DFT results

Q: What does r²SCAN+U give for Cu₂Mg₃O₅ [C2]?
A: The G is 86 GPa and the elastic modulus (E) is 219 GPa.